First-principles data

We ran PBEsol on SrMg$_{5}$Se$_{5}$S (space group Cm) and found that its average volume per atom is 21 A^3/atom.

When Te substituting for Br in a sheet of ScBr3 (1 in 24) is calculated with r2SCAN+rVV10, the electron affinity (EA) is 5.5 eV.

We ran r²SCAN on the (010) surface of Cd4HgSe2Te3 (space group R3m) (6.7 Å film) and found that its electron affinity (EA) is 3.9 eV.

When the (001) surface plane of AuSn$_{3}$Sb (space group P2$_{1}$/c) (17.8 Å thick layer) is calculated with PBEsol, the electron work function is 4.2 eV.